Computed values

r2SCAN+rVV10 gives As1 Ho3 S1 Se1 in C2/m an incompressibility of 94 GPa.